DFT results

When CsSb5S8 (C2/m) is calculated with a learned potential, harmonic, on a structure that the potential relaxed and DFT didn't, the lowest Γ-point optical phonon frequency from a machine-learned potential (negative if imaginary) is -71 1/cm, the highest zone-centre mode wavenumber from an ML force field neglecting LO/TO splitting is 301 1/cm, the lowest cell-doubling zone-boundary phonon frequency (MLIP, imaginary modes shown as negative) is -108 1/cm, the largest imaginary phonon frequency from a machine-learning potential (given as negative, 0 if none) is -108 1/cm and the upper limit of the phonon spectrum predicted by an ML potential is 319 1/cm.
When Mg2ScSbO6 (R3) is calculated with DFT-HSE06, the calculated Eg^dir is 5.90 eV, the calculated band gap with SOC is 5.82 eV, the ρ is 4.73 g/cc and the formation energy with respect to competing phases is -5 meV atom⁻¹.
We ran DFT-r2SCAN on Ho2AlSn2 (P4/mbm) and found that its ρ is 7.98 g/cc and its electronic DOS g(EF) is 0.468 per eV per atom.
When SnCaCs2H6 (P4mm) (start: HSE06) is calculated with G₀W₀@HSE06, the lowest direct HSE06+G0W0 bandgap is 1.36 eV and the excess of the smallest direct quasiparticle bandgap over the fundamental one in one-shot GW from HSE06 is 0.00 eV.
We ran Boltzmann equation in PBEsol on TaZn2N3 (Cmc21) (temperature: 300, grain: 20) and found that its directionally averaged lattice thermal conductivity κl at room temperature from the phonon BTE with PBEsol force constants is 21.79 W/(m·K) and its κL (PBEsol, 300 K, grain size 20 nm) is 5.30 W/(m·K).
When Pb2RbCsBr6 (I-42m) is calculated with r2SCAN+rVV10, the calculated electronic band gap is 2.17 eV.
We ran DFT-r2SCAN on ZrPtGe (Pnma) (remark: only rough, in a semimetal) and found that its intermediate principal plasma energy normalized to the largest is 0.84.
When Mo4WAs2Se8 (Imm2) is calculated with DFT-r2SCAN, the enthalpy of formation is -0.57 eV/atom.
When PbZnPd3S2 (R-3m) is calculated with DFT-PBEsol, the net magnetic moment μ is 0.00 μB per atom.
When B2O3 (R3) is calculated with DFT-r2SCAN, the ε(0) is 3.3. Experiment gives B2O3 (amorphous) a static permittivity of 3.2 (trace sodium oxide impurity).
When Li2PdH3 (Immm) is calculated with DFT-r2SCAN, the logarithmic average phonon frequency ω_log in r2SCAN is 39.1 meV, the clean-limit London penetration depth (r2SCAN) is 51 nm, the clean-limit coherence length (r2SCAN) is 43 nm, the superconducting gap variation over the Fermi surface (r2SCAN) is 108 %, the r2SCAN-calculated λ × mean-squared phonon energy is 3895 meV² and the thermodynamic critical magnetic field at 0 K is 113 mT.
We ran DFT-r2SCAN on InTi2C (P63/mmc) and found that its ρ is 6.13 g/cc and its electronic DOS g(EF) is 0.28 per eV per atom. In experiments on InTi2C (P63/mmc), the density is 6.2 g/cm³ (theoretical density from lattice parameters).
When V2BiSmO8 (I-4m2) is calculated with DFT-PBEsol, the enthalpy of formation is -2.54 eV/atom.
We ran r2SCAN+rVV10 on LiGeBr3 (R3c) and found that its ρ is 3.84 g/cc, its formation energy with respect to competing phases is 17 meV atom⁻¹ and its atomisation energy per atom is 3.04 eV/atom.
We ran DFT-r2SCAN on Ti2Mn3PtC (P4/mmm) and found that its net magnetic moment μ is 0.86 μB per atom.
When YCo2Si2 (I4/mmm) is calculated with DFT-r2SCAN, the width of the photon-energy range with indefinite permittivity is 0.00 eV, the CIELAB chroma C*ab is 7, the CIELAB lightness is 71, the CIELAB a* is 7, the color coordinate b* is 0.00 and the lowest principal plasma energy is 3.45 eV.
We ran DFT-r2SCAN on TcLiN2 (P63/mmc) (temperature: 300) and found that its largest eigenvalue of κ_lat (r2SCAN, phonon BTE, T = 300 K) is 75.37 W/(m·K), its κ_lat along the lowest-conductivity axis (T = 300 K, r²SCAN) is 15.97 W/(m·K), its κph anisotropy (most conductive over least conductive direction) at room temperature in r2SCAN is 4.7, its isotopically pure average lattice thermal conductivity at room temperature (r2SCAN, BTE) is 56.51 W/(m·K), its mean phonon Γ/ω (r2SCAN, 300 K) is 0.9 % and its off-diagonal share of the lattice thermal conductivity at room temperature from r2SCAN Boltzmann transport is 0.0 %.
We ran r2SCAN+rVV10, from the Fermi surface on Rh3LuB2 (P6/mmm) and found that its mean intraband plasma frequency is 4.92 eV.
When sodium cyanide (Imm2) is calculated with r2SCAN+rVV10, the volume is 15.5 Å³/atom.
When RuMg2H2 (I4/mmm) is calculated with DFT-r2SCAN, the enthalpy of formation is -0.28 eV/atom.
When Ba4O2Br6 (P63mc) is calculated with r2SCAN+rVV10, the enthalpy of formation is -2.47 eV/atom.
When palladium diarsenide (P-1) is calculated with r2SCAN+rVV10, the net magnetic moment μ is 0.00 μB per atom.
We ran DFT-PBEsol on Ni3RuAl4 (Im-3m) and found that its average linear CTE at room temperature from full quasi-harmonic PBEsol calculations is 11.3 ×10⁻⁶ K⁻¹ and its magnitude ratio of negative to positive mode contributions to the CTE at room temperature (PBEsol) is 0.0 %.
We ran r2SCAN, of the electrons alone, at long wavelengths on Ba2HfZrO6 (P4/mmm) and found that its refraction index is 2.101 and its Δn is 0.000.